DFT results

InAl3Te4 (P63mc) was studied in r²SCAN and r²SCAN+rVV10, where its refractive index for light polarized perpendicular to the c axis equals 2.821 and its index of refraction for c-polarized light equals 2.500.
Y$_{2}$AgAuO$_{4}$ (P-6m2) was studied in DFT-r2SCAN, where its refractive index for light polarized perpendicular to the c axis equals 2.236 and its index of refraction for c-polarized light equals 2.149.
Sb$_{2}$TeS$_{2}$ (R3m) was studied in r²SCAN and r²SCAN+rVV10, where its refractive index for light polarized perpendicular to the c axis equals 4.952 and its index of refraction for c-polarized light equals 3.561.
In the lab, Nb2O5 (B, C2/c) shows a refractive index of 2.64 (at 632.8 nm). niobia (Nb$_{2}$O$_{5}$) (C2) was studied in DFT-r2SCAN, where its refractive index n$_{b}$ (E ∥ b) equals 2.319, its refractive index with the optical electric field at polar angle 74° from the z-axis and azimuthal angle 180° from the x-axis equals 2.431 and its refractive index with the optical electric field at polar angle 16° from the z-axis and azimuthal angle 0° from the x-axis equals 2.732.
In2SiTe (I-42d) was studied in r²SCAN and r²SCAN+rVV10, where its refractive index for light polarized perpendicular to the c axis equals 3.444 and its index of refraction for c-polarized light equals 3.433.
ordered In$_{0.5}$Al$_{0.5}$PS$_{4}$ (P222) was studied in r²SCAN and r²SCAN+rVV10, where its index of refraction for a-polarized light equals 1.981, its refractive index n$_{b}$ (E ∥ b) equals 2.024 and its index of refraction for c-polarized light equals 1.907.
SrAg$_{2}$SiSe$_{4}$ (I222) was studied in r²SCAN and r²SCAN+rVV10, where its index of refraction for a-polarized light equals 2.737, its refractive index n$_{b}$ (E ∥ b) equals 2.638 and its index of refraction for c-polarized light equals 2.456.
Within r²SCAN and r²SCAN+rVV10, MgIn$_{2}$Te$_{2}$Se$_{2}$ (C2) is found to have a refractive index with the optical electric field at polar angle 5° from the z-axis and azimuthal angle 0° from the x-axis of 2.556, a refractive index n$_{b}$ (E ∥ b) of 2.596 and a refractive index with the optical electric field at polar angle 85° from the z-axis and azimuthal angle 180° from the x-axis of 2.667.
ordered FeSe$_{0.5}$S$_{1.5}$ (Pm) was studied in DFT-r2SCAN, where its refractive index n$_{b}$ (E ∥ b) equals 3.799, its refractive index with the optical electric field at polar angle 14° from the z-axis and azimuthal angle 0° from the x-axis equals 4.045 and its refractive index with the optical electric field at polar angle 76° from the z-axis and azimuthal angle 180° from the x-axis equals 4.239.
Ba$_{2}$Cu$_{2}$SeSF$_{2}$ (P4mm) was studied in DFT-r2SCAN, where its refractive index for light polarized perpendicular to the c axis equals 2.406 and its index of refraction for c-polarized light equals 2.042.
Within r²SCAN and r²SCAN+rVV10, WMoTe4 (Cmm2) is found to have an index of refraction for a-polarized light of 4.231, a refractive index n$_{b}$ (E ∥ b) of 2.732 and an index of refraction for c-polarized light of 4.197.
GaAlO3 (R32) was studied in DFT-r2SCAN, where its refractive index for light polarized perpendicular to the c axis equals 1.879 and its index of refraction for c-polarized light equals 1.856.
Within DFT-r2SCAN, HgP$_{2}$ (Pna2$_{1}$) is found to have an index of refraction for a-polarized light of 3.422, a refractive index n$_{b}$ (E ∥ b) of 3.429 and an index of refraction for c-polarized light of 3.390.
Within DFT-r2SCAN, SnP2Se6 (R3) is found to have a refractive index for light polarized perpendicular to the c axis of 3.046 and an index of refraction for c-polarized light of 2.483.
Measurements on AgAlSe2 (chalcopyrite, I-42d) find a refractive index of 2.47. silver aluminum diselenide (AgAlSe$_{2}$) (P-4m2) was studied in r²SCAN and r²SCAN+rVV10, where its refractive index for light polarized perpendicular to the c axis equals 2.439 and its index of refraction for c-polarized light equals 2.549.
Ba$_{2}$Ag$_{2}$SeSF$_{2}$ (P4mm) was studied in DFT-r2SCAN, where its refractive index for light polarized perpendicular to the c axis equals 2.290 and its index of refraction for c-polarized light equals 2.039.
orthorhombic lanthanum orthotantalate was studied in DFT-r2SCAN, where its index of refraction for a-polarized light equals 2.202, its refractive index n$_{b}$ (E ∥ b) equals 2.139 and its index of refraction for c-polarized light equals 2.154.
ordered W$_{0.75}$Mo$_{0.25}$Se$_{0.5}$S$_{1.5}$ (P-6m2) was studied in DFT-r2SCAN, where its refractive index for light polarized perpendicular to the c axis equals 3.749 and its index of refraction for c-polarized light equals 2.403.
When MoO3 (Pnma) is measured, the refractive index is 2.3. molybdic oxide (MoO$_{3}$) (P6$_{3}$) was studied in DFT-r2SCAN, where its refractive index for light polarized perpendicular to the c axis equals 2.409 and its index of refraction for c-polarized light equals 2.304.
BaLaAlO$_{4}$ (P2$_{1}$2$_{1}$2$_{1}$) was studied in DFT-r2SCAN, where its index of refraction for a-polarized light equals 1.935, its refractive index n$_{b}$ (E ∥ b) equals 1.982 and its index of refraction for c-polarized light equals 1.962.
Experimentally, NaSiBO4 (isometric) has a refractive index of 1.572 (at 589 nm). NaSiBO$_{4}$ (P6$_{3}$) was studied in DFT-r2SCAN, where its refractive index for light polarized perpendicular to the c axis equals 1.594 and its index of refraction for c-polarized light equals 1.588.
Within r²SCAN and r²SCAN+rVV10, NH$_{4}$AgWS$_{4}$ (I-4) is found to have a refractive index for light polarized perpendicular to the c axis of 2.153 and an index of refraction for c-polarized light of 2.414.
MgSnAsP (I2$_{1}$2$_{1}$2$_{1}$) was studied in r²SCAN and r²SCAN+rVV10, where its index of refraction for a-polarized light equals 2.941, its refractive index n$_{b}$ (E ∥ b) equals 2.935 and its index of refraction for c-polarized light equals 3.041.
Within DFT-r2SCAN, wurtzite-stannite copper zinc silicon selenide is found to have an index of refraction for a-polarized light of 2.775, a refractive index n$_{b}$ (E ∥ b) of 2.840 and an index of refraction for c-polarized light of 2.876.